Calculated properties

compound	system	method	remark	work function Φ [eV]
NbSe2	freestanding sheet, uniaxial strain of -2.4% in the sheet plane, transverse to the shortest primitive vector	DFT (PBEsol)	-	5.5
HfVSSe3	freestanding sheet	DFT (PBE)	-	5.4
Mo2ReS5Se	freestanding sheet, biaxially strained in plane by -0.8%	DFT (LDA)	doubtful	4.1
HfPbSe2Te2	freestanding sheet	rSCAN	doubtful	5.1
MoTe2	sheet	DFT (PBE)	-	4.6
Li2Ga2S3Te	freestanding sheet, constrained to the In2Ga2S3Te lattice	hybrid DFT (HSE06)	doubtful: the step to a band edge, which was taken from another method's bands, may not hold here	4.8
ReSeTe	freestanding sheet	DFT (PBEsol)	-	4.1
HfSnSe4	freestanding sheet	DFT (LDA)	-	6.0
FeTe	freestanding sheet	HSE03	doubtful: this k-mesh is coarse for a metal	4.9
HfZrTe2Se2	sheet, +0.8% biaxial strain in its plane	WC	doubtful	4.9
MgP2ZrS6	freestanding sheet	DFT (PBE)	doubtful: the cells may be in different spin or electronic states, so their differences needn't come from the stated change	4.2
Zr2HfSnTe8	freestanding sheet, biaxially strained in plane by +0.8%	DFT (LDA)	-	5.5
VWS2Se2	sheet, +4% uniaxial strain in its plane, at right angles to a shortest lattice vector	r2SCAN+SOC	doubtful	5.9
TaSnS4	freestanding sheet, biaxially strained in plane by +2.4%	DFT (r2SCAN)	-	5.8
HfZrNbSe6	freestanding sheet, biaxially strained in plane by +0.75%	WC	-	5.2
CrNbTe4	freestanding sheet	HSE03	doubtful: this k-mesh is coarse for a metal	4.8